Calculated properties

crystal  space group  method  result
Ce3Ni7Al13Ge6  R3m, no. 160  r²SCAN  theoretical density 5.45 g/cm³; energy relative to competing phases 35 meV/atom; cohesion energy 4.54 eV/atom; total density of states (TDOS) at EF 0.34 per eV per atom
KLi2EuTe4  I4mm, no. 107  r2SCAN+rVV10  elastic shear modulus 18 GPa; modulus of elasticity 45 GPa
SrPbFe2O6  Fm-3m, no. 225  r2SCAN+rVV10  largest atom-resolved magnetic moment 3.19 μB; magnetization 0.81 T; absolute value of the spin polarization at EF 15 %; ferromagnetic stabilization energy relative to the lowest competing magnetic order 54 meV per magnetic atom
CaMg2F6  P-31m  HSE06  net magnetic moment μ 0.0 μ_B/atom